First-principles data

At the HISS + one-dimensional multiphonon theory with HSE06 coupling level, a manganese atom occupying a magnesium lattice site in magnesia (Fm3̄m) (total spin moment of 4 μB in the +1 charge state and 5 μB in the 0 charge state) (remark: from an extrapolated curve; other routes probably dominate; such values missed their lab check badly, and real capture can be far faster) shows a direct NMP hole capture cross section, 300 K, charge state 0 of 8.2e-22 cm². According to HSE06 + one-dimensional multiphonon theory, a pair made of a tungsten atom occupying an indium lattice site and a gallium-site vacancy in indium gallium zinc oxide (P2/m) (ordered-cation cell, In site, coordination number 6 (O), d_avg = 2.19 Å, M = 2 μB (q = +2), M = 1 μB (q = +1)) (remark: from an extrapolated curve; other routes probably dominate; such values missed their lab check badly, and real capture can be far faster) has a direct multiphonon electron capture cross-section at 300 K, charge state +2 of 6.7e-19 cm², a direct multiphonon electron capture cross-section at 150 K, charge state +2 of 9.3e-20 cm², a direct multiphonon electron capture cross-section at 450 K, charge state +2 of 3.5e-18 cm², a C_n (300 K, direct multiphonon capture, defect charge q = +2 before capture) of 1.6e-11 cm³/s and a local Arrhenius activation energy of the electron-capture cross-section σ_n at about 300 K, trap charge +2 before capture of 0.10 eV. According to r²SCAN + one-dimensional multiphonon theory with HSE06 coupling, a magnesium atom occupying a zirconium lattice site in monoclinic zirconium oxide (total spin moment of 1 μB in the -1 charge state and 0 μB in the -2 charge state) (remark: one charge is never the lowest (negative U); the host also self-traps holes; from an extrapolated curve; near or past the s-wave limit, so it only shows fast capture; such values missed their lab check badly, and real capture can be far faster) has a direct NMP hole capture cross section, 300 K, charge state -2 of 9.8e-13 cm². According to HISS + one-dimensional multiphonon theory with HSE06 coupling, a manganese atom occupying a titanium lattice site in rutile titania (P4₂/mnm) (total spin moment of 3 μB in the 0 charge state and 4 μB in the -1 charge state) (remark: depends on the cell's size; from an extrapolated curve; such values missed their lab check badly, and real capture can be far faster) has a direct multiphonon electron capture cross-section at 300 K, charge state 0 of 1.1e-18 cm².